formula, symmetry, theory, remark, formation energy [eV/atom], measured
BaBiLiSSe2, Cmcm, PBEsol+D3, doubtful: it includes the strain energy of another functional's geometry, -1.26, -
monoclinic Au5Zn2Al2, C2/m, vdW-DF2, doubtful: it includes the strain energy of another functional's geometry, -0.12, -
hexagonal SrRh2, P63/mmc, PBEsol, -, -0.20, -
AgIn4AlTe8, P-42m, PBEsol, -, -0.27, -
orthorhombic V5Sn, Cmmm, PET-OMAD-S (machine-learned potential), -, -0.05, -
monoclinic Be3SeS2, C2/m, LDA, -, -0.95, -
Sn2Ge6S4TeSe3, Cm, PBEsol, -, -0.28, -
orthorhombic K2SBr3Cl3, Fmm2, r2SCAN, -, -1.08, -
orthorhombic mercury(II) selenide, Pmmn, PET-OMat-S (machine-learned potential), -, -0.14, "HgSe (α, F-43m): formation enthalpy = -60 kJ/mol, or -0.311 eV/atom (298.15 K, third-law evaluation, gas flow vapour pressure)"
rhombohedral Ga4AlAs4Sb, R3m, PBEsol, -, -0.28, -
CdHgZn6Te7Se, Cm, r2SCAN, -, -0.52, -
rhombohedral MgCd2ZnS4, R3m, SevenNet-l3i5+D3(BJ) (machine-learned potential), -, -0.92, -